{"compound": "Ti3WO8", "space_group": "#8", "system": "biaxial ε∥ = -2.4%, (001) plane", "method": "r²SCAN", "remark": "doubtful: the cell's symmetry or starting geometry may have kept it from a lower structure", "N(E) within ~0.4 eV of EF [states/eV per atom]": 0.289, "elastic strain energy [meV/atom]": 29.91, "mean biaxial stress (tension positive) [GPa]": 0.229}
{"compound": "Mo3WSi8", "space_group": "#12", "system": "(001) biaxial strain, ε∥ = +1.6%, ε⊥ = 0", "method": "PBEsol", "N(E) within ~0.4 eV of EF [states/eV per atom]": 0.139, "elastic strain energy [meV/atom]": 11.46, "mean biaxial stress (tension positive) [GPa]": 8.455}
{"compound": "Ti2Nb3MoN6", "space_group": "Cm", "method": "WC", "N(E) within ~0.4 eV of EF [states/eV per atom]": 0.431}
{"compound": "ZnLiC12", "space_group": "#191", "method": "r²SCAN", "N(E) within ~0.4 eV of EF [states/eV per atom]": 0.125}
{"compound": "TiZr2HfN4", "space_group": "#25", "system": "Pmm2 ordered phase, 46% dissimilar pairs", "method": "PBE", "N(E) within ~0.4 eV of EF [states/eV per atom]": 0.299}
{"compound": "Re2Ti2S7Se", "space_group": "#156", "method": "optB88-vdW", "remark": "doubtful", "N(E) within ~0.4 eV of EF [states/eV per atom]": 0.575}
{"compound": "WNb", "space_group": "#166", "method": "AM05", "N(E) within ~0.4 eV of EF [states/eV per atom]": 0.690}
{"compound": "cubic BaFeO3", "space_group": "Pm-3m", "system": "no spin", "method": "BLYP", "remark": "doubtful", "N(E) within ~0.4 eV of EF [states/eV per atom]": 1.309}
{"compound": "Mo3ReS4Te4", "space_group": "Pm", "system": "at 0.5 GPa", "method": "rev-vdW-DF2", "N(E) within ~0.4 eV of EF [states/eV per atom]": 0.358}
{"compound": "NiPtSi2", "space_group": "#4", "system": "biaxial ε∥ = +2%, (001) plane", "method": "PBE", "N(E) within ~0.4 eV of EF [states/eV per atom]": 0.313, "mean biaxial stress (tension positive) [GPa]": 2.780}
{"compound": "AlB2As3", "space_group": "#187", "method": "PBE+D3(BJ)", "N(E) within ~0.4 eV of EF [states/eV per atom]": 0.263}
{"compound": "MoWNb2Se8", "space_group": "#44", "system": "(010) biaxial strain, ε∥ = +3%, ε⊥ = 0", "method": "GFN1-xTB (tight binding)", "N(E) within ~0.4 eV of EF [states/eV per atom]": 0.538, "elastic strain energy [meV/atom]": 15.12, "mean biaxial stress (tension positive) [GPa]": 4.046}
{"compound": "monoclinic CoSb2", "space_group": "#14", "system": "-2.4% [100] uniaxial strain", "method": "PBEsol", "N(E) within ~0.4 eV of EF [states/eV per atom]": 0.273, "elastic strain energy [meV/atom]": 6.079, "uniaxial normal stress (compression negative) [GPa]": -4.114}
{"compound": "Mo4Se3Te5", "space_group": "#6", "system": "biaxial ε∥ = -1%, (001) plane", "method": "PBE", "N(E) within ~0.4 eV of EF [states/eV per atom]": 0.333}
{"compound": "TaWS2Se2", "space_group": "P3m1", "method": "PBE", "N(E) within ~0.4 eV of EF [states/eV per atom]": 0.332}
{"compound": "Ta2HfC3", "space_group": "#12", "method": "optB88-vdW", "N(E) within ~0.4 eV of EF [states/eV per atom]": 0.269}
{"compound": "Mo3Hf3C4Si2", "space_group": "#164", "method": "r2SCAN+rVV10", "N(E) within ~0.4 eV of EF [states/eV per atom]": 0.436}
{"compound": "Ni6ZrSi6", "space_group": "#191", "method": "LDA", "N(E) within ~0.4 eV of EF [states/eV per atom]": 0.564}
{"compound": "VPt2Si3", "space_group": "Pmc21", "method": "optB88-vdW", "N(E) within ~0.4 eV of EF [states/eV per atom]": 0.329}
{"compound": "IrMo2HfO8", "space_group": "#12", "method": "TPSS", "N(E) within ~0.4 eV of EF [states/eV per atom]": 0.280, "degree of spin polarisation around EF [%]": 75.27, "maximum atom-resolved spin moment [μB]": 1.325}
{"compound": "Mo4S5SeTe2", "space_group": "#156", "system": "under 4 GPa", "method": "r2SCAN+rVV10", "remark": "doubtful", "N(E) within ~0.4 eV of EF [states/eV per atom]": 0.096}
{"compound": "Hf2TaNi2Si3", "space_group": "Cm", "system": "-1.6% biaxial strain in the (001) plane", "method": "TPSS", "N(E) within ~0.4 eV of EF [states/eV per atom]": 0.424}
{"compound": "VN", "space_group": "#194", "method": "PBEsol", "N(E) within ~0.4 eV of EF [states/eV per atom]": 0.456}
{"compound": "GaInSb2", "space_group": "#21", "system": "[010], [100] shear strain component = +3%", "method": "PBEsol", "N(E) within ~0.4 eV of EF [states/eV per atom]": 0.410, "elastic strain energy [meV/atom]": 1.502, "shear stress τ [GPa]": 0.645}